Calculated properties

Au3Zn (space group Cmce), r2SCAN-optimized geometry, lattice parameters a > b > c by LAK + Boltzmann transport with a constant relaxation time (remark: the same calculation in r2SCAN missed its lab check on Hall coefficients for a constant mean free path) -> weak-field ordinary Hall coefficient at 295 K with the magnetic field along the a axis 0.453 ×10⁻¹⁰ m³/C, weak-field ordinary Hall coefficient at 295 K with the magnetic field along the b axis 4.36 ×10⁻¹⁰ m³/C, ordinary Hall coefficient R_0 in the low-field limit (T = 295 K, H ∥ c, negative for electrons) 2.19 ×10⁻¹⁰ m³/C, direction-averaged ordinary low-field Hall coefficient R_H at 295 K (negative for electrons) 2.33 ×10⁻¹⁰ m³/C
LaZn2Al2 (space group I4/mmm), after r2SCAN structural relaxation by HSE06 + Boltzmann transport with a constant relaxation time (remark: the same calculation in r2SCAN missed its lab check on Hall coefficients for a constant mean free path; a component's sign depends on the scattering that is assumed) -> weak-field ordinary Hall coefficient at 295 K with the magnetic field along the a axis 4.77 ×10⁻¹⁰ m³/C, ordinary Hall coefficient R_0 in the low-field limit (T = 295 K, H ∥ c, negative for electrons) 0.041 ×10⁻¹⁰ m³/C, direction-averaged ordinary low-field Hall coefficient R_H at 295 K (negative for electrons) 3.20 ×10⁻¹⁰ m³/C
BiPdTe (space group P213), r2SCAN structure by r2SCAN with spin–orbit coupling + Boltzmann transport with a constant mean free path (remark: the same calculation in r2SCAN missed its lab check; without dispersion, so weakly bound layers or chains may lie too far apart; the mean Hall coefficient's sign depends on the scattering that is assumed) -> ordinary low-field Hall coefficient R_H at 295 K (negative for electrons) 1.75 ×10⁻¹⁰ m³/C
anyuiite (AuPb2), after r2SCAN structural relaxation by LAK + Boltzmann transport with a constant relaxation time (remark: the same calculation in r2SCAN missed its lab check on Hall coefficients for a constant mean free path) -> weak-field ordinary Hall coefficient at 295 K with the magnetic field along the a axis -1.71 ×10⁻¹⁰ m³/C, ordinary Hall coefficient R_0 in the low-field limit (T = 295 K, H ∥ c, negative for electrons) 1.30 ×10⁻¹⁰ m³/C, direction-averaged ordinary low-field Hall coefficient R_H at 295 K (negative for electrons) -0.707 ×10⁻¹⁰ m³/C
Mg3Hg (space group R32), after r2SCAN structural relaxation by r2SCAN with spin–orbit coupling + Boltzmann transport with a constant relaxation time (remark: the same calculation in r2SCAN missed its lab check on Hall coefficients for a constant mean free path; the mean Hall coefficient's sign depends on the scattering that is assumed) -> weak-field ordinary Hall coefficient at 295 K with the magnetic field along the a axis -0.767 ×10⁻¹⁰ m³/C, ordinary Hall coefficient R_0 in the low-field limit (T = 295 K, H ∥ c, negative for electrons) 2.61 ×10⁻¹⁰ m³/C, direction-averaged ordinary low-field Hall coefficient R_H at 295 K (negative for electrons) 0.359 ×10⁻¹⁰ m³/C
NaBa2O (space group Cmme), r2SCAN structure, axes a < c < b by r2SCAN + Boltzmann transport with a constant mean free path (remark: this method missed its lab check; without dispersion, so weakly bound layers or chains may lie too far apart; the bands' parts of the mean Hall coefficient nearly cancel, so unequal scattering could change even its sign) -> weak-field ordinary Hall coefficient at 295 K with the magnetic field along the a axis 5.77 ×10⁻¹⁰ m³/C, weak-field ordinary Hall coefficient at 295 K with the magnetic field along the b axis -5.98 ×10⁻¹⁰ m³/C, ordinary Hall coefficient R_0 in the low-field limit (T = 295 K, H ∥ c, negative for electrons) -5.05 ×10⁻¹⁰ m³/C, direction-averaged ordinary low-field Hall coefficient R_H at 295 K (negative for electrons) -1.76 ×10⁻¹⁰ m³/C
A15 Mo3Ge (space group Pm-3n), after r2SCAN structural relaxation by HSE06 + Boltzmann transport with a constant mean free path (remark: the same calculation in r2SCAN missed its lab check; the mean Hall coefficient's sign depends on the scattering that is assumed) -> ordinary low-field Hall coefficient R_H at 295 K (negative for electrons) -0.320 ×10⁻¹⁰ m³/C
ZrCuGe (space group Pnma), relaxed using the r2SCAN functional, b the shortest axis and c the longest by HSE06 + Boltzmann transport with a constant relaxation time (remark: the same calculation in r2SCAN missed its lab check on Hall coefficients for a constant mean free path) -> weak-field ordinary Hall coefficient at 295 K with the magnetic field along the a axis 5.11 ×10⁻¹⁰ m³/C, weak-field ordinary Hall coefficient at 295 K with the magnetic field along the b axis 4.08 ×10⁻¹⁰ m³/C, ordinary Hall coefficient R_0 in the low-field limit (T = 295 K, H ∥ c, negative for electrons) 3.27 ×10⁻¹⁰ m³/C, direction-averaged ordinary low-field Hall coefficient R_H at 295 K (negative for electrons) 4.15 ×10⁻¹⁰ m³/C
Heusler LuPd2Sn, after r2SCAN structural relaxation by PBEsol + Boltzmann transport with a constant relaxation time (remark: the same calculation in r2SCAN missed its lab check on Hall coefficients for a constant mean free path) -> ordinary low-field Hall coefficient R_H at 295 K (negative for electrons) 3.59 ×10⁻¹⁰ m³/C
ScRhSi2 (space group Pnma), r2SCAN structure, axes b < a < c by r2SCAN + Boltzmann transport with a constant mean free path (remark: this method missed its lab check; may not be converged; the bands' parts of the mean Hall coefficient nearly cancel, so unequal scattering could change even its sign; so anisotropic that a polycrystal's value can lie far from the mean) -> weak-field ordinary Hall coefficient at 295 K with the magnetic field along the a axis -9.11 ×10⁻¹⁰ m³/C, weak-field ordinary Hall coefficient at 295 K with the magnetic field along the b axis -1.08 ×10⁻¹⁰ m³/C, ordinary Hall coefficient R_0 in the low-field limit (T = 295 K, H ∥ c, negative for electrons) 12.6 ×10⁻¹⁰ m³/C, direction-averaged ordinary low-field Hall coefficient R_H at 295 K (negative for electrons) 0.786 ×10⁻¹⁰ m³/C
rocksalt titanium carbide (space group Fm-3m), after r2SCAN structural relaxation by PBEsol + Boltzmann transport with a constant relaxation time (remark: the same calculation in r2SCAN missed its lab check on Hall coefficients for a constant mean free path; the mean Hall coefficient's sign depends on the scattering that is assumed) -> ordinary low-field Hall coefficient R_H at 295 K (negative for electrons) -0.945 ×10⁻¹⁰ m³/C
bcc sodium, after r2SCAN structural relaxation by r2SCAN + Boltzmann transport with a constant mean free path (remark: this method missed its lab check) -> ordinary low-field Hall coefficient R_H at 295 K (negative for electrons) -2.35 ×10⁻¹⁰ m³/C
Nb5Ge3B (space group P63/mcm), r2SCAN structure by PBEsol + Boltzmann transport with a constant relaxation time (remark: the same calculation in r2SCAN missed its lab check on Hall coefficients for a constant mean free path; a component's sign depends on the scattering that is assumed) -> weak-field ordinary Hall coefficient at 295 K with the magnetic field along the a axis -5.33 ×10⁻¹⁰ m³/C, ordinary Hall coefficient R_0 in the low-field limit (T = 295 K, H ∥ c, negative for electrons) -0.924 ×10⁻¹⁰ m³/C, direction-averaged ordinary low-field Hall coefficient R_H at 295 K (negative for electrons) -3.86 ×10⁻¹⁰ m³/C
platinum cobaltate (space group R-3m), after r2SCAN structural relaxation by LAK + Boltzmann transport with a constant relaxation time (remark: the same calculation in r2SCAN missed its lab check on Hall coefficients for a constant mean free path; the mean Hall coefficient's sign depends on the scattering that is assumed; may not be converged; so anisotropic that a polycrystal's value can lie far from the mean; numerically unsure, as it hardly conducts in one direction) -> weak-field ordinary Hall coefficient at 295 K with the magnetic field along the a axis -2.70 ×10⁻¹⁰ m³/C, ordinary Hall coefficient R_0 in the low-field limit (T = 295 K, H ∥ c, negative for electrons) -3.25 ×10⁻¹⁰ m³/C, direction-averaged ordinary low-field Hall coefficient R_H at 295 K (negative for electrons) -2.88 ×10⁻¹⁰ m³/C
Zr5Te4 (space group I4/m), after r2SCAN structural relaxation by HSE06 + Boltzmann transport with a constant mean free path (remark: the same calculation in r2SCAN missed its lab check; a component's sign depends on the scattering that is assumed) -> weak-field ordinary Hall coefficient at 295 K with the magnetic field along the a axis -0.659 ×10⁻¹⁰ m³/C, ordinary Hall coefficient R_0 in the low-field limit (T = 295 K, H ∥ c, negative for electrons) 5.26 ×10⁻¹⁰ m³/C, direction-averaged ordinary low-field Hall coefficient R_H at 295 K (negative for electrons) 1.31 ×10⁻¹⁰ m³/C
Ta3Ga2 (space group P4/mbm), after r2SCAN structural relaxation by r2SCAN + Boltzmann transport with a constant relaxation time (remark: this method missed its lab check on Hall coefficients for a constant mean free path; so anisotropic that a polycrystal's value can lie far from the mean) -> weak-field ordinary Hall coefficient at 295 K with the magnetic field along the a axis 3.42 ×10⁻¹⁰ m³/C, ordinary Hall coefficient R_0 in the low-field limit (T = 295 K, H ∥ c, negative for electrons) 0.035 ×10⁻¹⁰ m³/C, direction-averaged ordinary low-field Hall coefficient R_H at 295 K (negative for electrons) 2.29 ×10⁻¹⁰ m³/C
LiNi2Si (space group Fm-3m) by PBEsol + Boltzmann transport with electron-phonon scattering (remark: the same calculation in r2SCAN missed its lab check on Hall coefficients for a constant mean free path) -> ordinary low-field Hall coefficient R_H at 295 K (negative for electrons) 0.708 ×10⁻¹⁰ m³/C, phonon-limited Hall mobility μ_H at 295 K 12 cm²/Vs
BiPdSe (space group P213), after r2SCAN structural relaxation by LAK + Boltzmann transport with a constant relaxation time (remark: the same calculation in r2SCAN missed its lab check on Hall coefficients for a constant mean free path; the mean Hall coefficient's sign depends on the scattering that is assumed) -> ordinary low-field Hall coefficient R_H at 295 K (negative for electrons) -7.86 ×10⁻¹⁰ m³/C
Pt5CdP (space group P4/mmm), r2SCAN structure by r2SCAN with spin–orbit coupling + Boltzmann transport with a constant mean free path (remark: the same calculation in r2SCAN missed its lab check; a component's sign depends on the scattering that is assumed) -> weak-field ordinary Hall coefficient at 295 K with the magnetic field along the a axis 6.03 ×10⁻¹⁰ m³/C, ordinary Hall coefficient R_0 in the low-field limit (T = 295 K, H ∥ c, negative for electrons) 2.40 ×10⁻¹⁰ m³/C, direction-averaged ordinary low-field Hall coefficient R_H at 295 K (negative for electrons) 4.82 ×10⁻¹⁰ m³/C
YRhSn (space group P-62m), r2SCAN structure by r2SCAN with spin–orbit coupling + Boltzmann transport with a constant relaxation time (remark: the same calculation in r2SCAN missed its lab check on Hall coefficients for a constant mean free path; a component's sign depends on the scattering that is assumed; so anisotropic that a polycrystal's value can lie far from the mean) -> weak-field ordinary Hall coefficient at 295 K with the magnetic field along the a axis 1.90 ×10⁻¹⁰ m³/C, ordinary Hall coefficient R_0 in the low-field limit (T = 295 K, H ∥ c, negative for electrons) 13.6 ×10⁻¹⁰ m³/C, direction-averaged ordinary low-field Hall coefficient R_H at 295 K (negative for electrons) 5.79 ×10⁻¹⁰ m³/C
K (space group Im-3m), r2SCAN structure by LAK + Boltzmann transport with a constant relaxation time (remark: the same calculation in r2SCAN missed its lab check on Hall coefficients for a constant mean free path) -> ordinary low-field Hall coefficient R_H at 295 K (negative for electrons) -4.78 ×10⁻¹⁰ m³/C
CaPd2Si2 (space group I4/mmm), after r2SCAN structural relaxation by r2SCAN + Boltzmann transport with a constant relaxation time (remark: this method missed its lab check on Hall coefficients for a constant mean free path; a component's sign depends on the scattering that is assumed) -> weak-field ordinary Hall coefficient at 295 K with the magnetic field along the a axis 1.13 ×10⁻¹⁰ m³/C, ordinary Hall coefficient R_0 in the low-field limit (T = 295 K, H ∥ c, negative for electrons) -0.320 ×10⁻¹⁰ m³/C, direction-averaged ordinary low-field Hall coefficient R_H at 295 K (negative for electrons) 0.649 ×10⁻¹⁰ m³/C
LiCa2Si3 (space group Pnnm), r2SCAN cell and atomic positions, with b > a > c by LAK + Boltzmann transport with a constant mean free path (remark: the same calculation in r2SCAN missed its lab check; so anisotropic that a polycrystal's value can lie far from the mean; numerically unsure, as it hardly conducts in one direction) -> weak-field ordinary Hall coefficient at 295 K with the magnetic field along the a axis 1.51 ×10⁻¹⁰ m³/C, weak-field ordinary Hall coefficient at 295 K with the magnetic field along the b axis 13.4 ×10⁻¹⁰ m³/C, ordinary Hall coefficient R_0 in the low-field limit (T = 295 K, H ∥ c, negative for electrons) 23.1 ×10⁻¹⁰ m³/C, direction-averaged ordinary low-field Hall coefficient R_H at 295 K (negative for electrons) 12.7 ×10⁻¹⁰ m³/C
naldrettite (Pd2Sb), r²SCAN geometry, a < c < b setting by r2SCAN + Boltzmann transport with a constant mean free path (remark: this method missed its lab check; a component's sign depends on the scattering that is assumed; the bands' parts of the mean Hall coefficient nearly cancel, so unequal scattering could change even its sign) -> weak-field ordinary Hall coefficient at 295 K with the magnetic field along the a axis -11.7 ×10⁻¹⁰ m³/C, weak-field ordinary Hall coefficient at 295 K with the magnetic field along the b axis 5.41 ×10⁻¹⁰ m³/C, ordinary Hall coefficient R_0 in the low-field limit (T = 295 K, H ∥ c, negative for electrons) 2.12 ×10⁻¹⁰ m³/C, direction-averaged ordinary low-field Hall coefficient R_H at 295 K (negative for electrons) -1.39 ×10⁻¹⁰ m³/C
FeSi-type PtGa, after r2SCAN structural relaxation by r2SCAN with spin–orbit coupling + Boltzmann transport with a constant mean free path (remark: the same calculation in r2SCAN missed its lab check) -> ordinary low-field Hall coefficient R_H at 295 K (negative for electrons) 12.4 ×10⁻¹⁰ m³/C
CaHg3 (space group P63/mmc), after r2SCAN structural relaxation by PBEsol + Boltzmann transport with a constant mean free path (remark: the same calculation in r2SCAN missed its lab check; a component's sign depends on the scattering that is assumed) -> weak-field ordinary Hall coefficient at 295 K with the magnetic field along the a axis -2.72 ×10⁻¹⁰ m³/C, ordinary Hall coefficient R_0 in the low-field limit (T = 295 K, H ∥ c, negative for electrons) 0.618 ×10⁻¹⁰ m³/C, direction-averaged ordinary low-field Hall coefficient R_H at 295 K (negative for electrons) -1.61 ×10⁻¹⁰ m³/C
KCu4Se3 (space group P4/mmm), r2SCAN structure by PBEsol + Boltzmann transport with a constant mean free path (remark: the same calculation in r2SCAN missed its lab check; so anisotropic that a polycrystal's value can lie far from the mean) -> weak-field ordinary Hall coefficient at 295 K with the magnetic field along the a axis 12.4 ×10⁻¹⁰ m³/C, ordinary Hall coefficient R_0 in the low-field limit (T = 295 K, H ∥ c, negative for electrons) 5.42 ×10⁻¹⁰ m³/C, direction-averaged ordinary low-field Hall coefficient R_H at 295 K (negative for electrons) 10.0 ×10⁻¹⁰ m³/C
delta-tungsten carbide, after r2SCAN structural relaxation by PBEsol + Boltzmann transport with a constant relaxation time (remark: the same calculation in r2SCAN missed its lab check on Hall coefficients for a constant mean free path) -> weak-field ordinary Hall coefficient at 295 K with the magnetic field along the a axis 11.3 ×10⁻¹⁰ m³/C, ordinary Hall coefficient R_0 in the low-field limit (T = 295 K, H ∥ c, negative for electrons) 13.7 ×10⁻¹⁰ m³/C, direction-averaged ordinary low-field Hall coefficient R_H at 295 K (negative for electrons) 12.1 ×10⁻¹⁰ m³/C
La2Zn17 (space group R-3m), after r2SCAN structural relaxation by r2SCAN with spin–orbit coupling + Boltzmann transport with a constant relaxation time (remark: the same calculation in r2SCAN missed its lab check on Hall coefficients for a constant mean free path) -> weak-field ordinary Hall coefficient at 295 K with the magnetic field along the a axis 1.01 ×10⁻¹⁰ m³/C, ordinary Hall coefficient R_0 in the low-field limit (T = 295 K, H ∥ c, negative for electrons) 4.74 ×10⁻¹⁰ m³/C, direction-averaged ordinary low-field Hall coefficient R_H at 295 K (negative for electrons) 2.25 ×10⁻¹⁰ m³/C
Mg2Ir5SiB2 (space group P4/mbm), after r2SCAN structural relaxation by HSE06 + Boltzmann transport with a constant relaxation time (remark: the same calculation in r2SCAN missed its lab check on Hall coefficients for a constant mean free path; the mean Hall coefficient's sign depends on the scattering that is assumed; so anisotropic that a polycrystal's value can lie far from the mean) -> weak-field ordinary Hall coefficient at 295 K with the magnetic field along the a axis 3.55 ×10⁻¹⁰ m³/C, ordinary Hall coefficient R_0 in the low-field limit (T = 295 K, H ∥ c, negative for electrons) 4.87 ×10⁻¹⁰ m³/C, direction-averaged ordinary low-field Hall coefficient R_H at 295 K (negative for electrons) 3.99 ×10⁻¹⁰ m³/C
Zr5InPb3 (space group P63/mcm), after r2SCAN structural relaxation by LAK + Boltzmann transport with a constant relaxation time (remark: the same calculation in r2SCAN missed its lab check on Hall coefficients for a constant mean free path; so anisotropic that a polycrystal's value can lie far from the mean) -> weak-field ordinary Hall coefficient at 295 K with the magnetic field along the a axis -2.18 ×10⁻¹⁰ m³/C, ordinary Hall coefficient R_0 in the low-field limit (T = 295 K, H ∥ c, negative for electrons) -4.21 ×10⁻¹⁰ m³/C, direction-averaged ordinary low-field Hall coefficient R_H at 295 K (negative for electrons) -2.86 ×10⁻¹⁰ m³/C
half-Heusler MgCuSb (space group F-43m), r2SCAN structure by HSE06 + Boltzmann transport with a constant relaxation time (remark: the same calculation in r2SCAN missed its lab check on Hall coefficients for a constant mean free path) -> ordinary low-field Hall coefficient R_H at 295 K (negative for electrons) 6.70 ×10⁻¹⁰ m³/C